{"compound": "anatase-type ZrO2", "space_group": "I41/amd", "method": "GGA-PBEsol", "remark": "without LO-TO splitting", "ω_max(Γ) [1/cm]": 616, "measured": "ZrO2 (monoclinic, P21/c): highest zone-centre phonon = 757 cm⁻¹ (highest Raman-active mode, Raman spectroscopy)"}
{"compound": "barium ruthenium tantalum oxide Ba2RuTaO6", "space_group": "P4/mmm", "method": "GGA-PBEsol", "V/N [Å³/atom]": 13.1}